Calculated properties

Within DFT (PBEsol), an elemental ruthenium(0001) slab (d<sub>slab</sub> = 8.5 Å) is found to have an E<sub>surf</sub> of 3.06 J/m². Within PBE+D3(BJ), an Al<sub>2</sub>NP(11-20) slab in R-3m (d<sub>slab</sub> = 7.8 Å) is found to have an electron work function of 4.56 eV. BiSbTe<sub>3</sub> in Cm was studied in PBE+D3(BJ), where its mean interlayer spacing ⟨d⟩ equals 10.03 Å. Au2WS4 in P-42m was studied in MACE-MPA-0+D3(BJ) (machine-learned potential), where its elastic constant C<sub>44</sub> equals 13.58 GPa and its Poisson's ratio from the Hill-averaged bulk and shear moduli equals 0.291. Within PBE+D3(BJ), an ultrathin sheet of SnPtS<sub>2</sub>Se<sub>2</sub> in Pm (number of layers: 1) is found to have an energy of cleavage of 0.46 J/m². A neutral F vacancy in silver subfluoride (Ag2F) in P-3m1 (27-atom cell) was studied in DFT (PBE), where its mean density of states in a window of roughly ±0.4 eV centred on E<sub>F</sub> equals 0.152 states/eV per atom. An indium-for-cadmium substitution (InCd) in CdHgSeTe in P3m1 (1-in-9 replacement) was studied in DFT (r2SCAN), where its substitutional energy equals 0.23 eV. Within DFT (PBEsol), the (11-20) surface of AuCd in R-3m (6.0 Å film) is found to have a mean density of states in a window of roughly ±0.2 eV centred on E<sub>F</sub> of 0.378 states/eV per atom. a L12 MnPt<sub>3</sub>(111) slab (d<sub>slab</sub> = 8.9 Å) was studied in DFT (r2SCAN) (remark: doubtful), where its mean density of states in a window of roughly ±0.2 eV centred on E<sub>F</sub> equals 0.827 states/eV per atom and its spin polarization near the Fermi level equals -9.21 %. Within revPBE, a ScInAlN<sub>3</sub>(11-20) slab in P3m1 (d<sub>slab</sub> = 6.2 Å) is found to have a computed energy band gap of 0.39 eV. a zinc tin trioxide(001) slab in C2/m (d<sub>slab</sub> = 6.0 Å) was studied in DFT (PBE), where its computed energy band gap equals 1.85 eV. When ZnSnO3 (phase not stated) is measured, the band gap is 3.5 eV (1e+20 carriers per cm³). a Fe<sub>3</sub>Co(010) slab in Cmmm (d<sub>slab</sub> = 5.9 Å) was studied in DFT (PBEsol), where its electron work function equals 5.00 eV. Within PBE+D3(BJ), a sheet of TaSnS4 in P2/m (2 layers) is found to have an electron work function of 5.55 eV. A (110) slab of aluminium (~7 Å thick, outermost Al replaced by Ag) was studied in PW91, where its electron work function equals 4.42 eV. Within HSE06@PBE, a neutral phosphorus antisite on the aluminum site (PAl) (site 2 of 2) in Ga<sub>2</sub>AlP<sub>3</sub> in P3m1 (periodic cell with 36 atoms) is found to have a computed maximum bandgap in the neighbourhood of the Fermi energy of 0.757 eV and a computed gap between the highest occupied and lowest unoccupied levels of 0.370 eV. Within DFT (PBEsol), a neutral V-on-Si antisite in A15 V3Si in Pm-3n (32-atom cell, V-rich) is found to have a formation energy of -0.31 eV.